Computed values

r2SCAN+rVV10 gives ZnEt2 adsorbed on amorphous HfO2 with 6.7 OH per nm² (molecularly adsorbed at 0.84 per nm²) (remark: not checked against measurements; one small patch, and a learned potential made the glass) an adsorption energy (negative if bound) of -1.07 eV.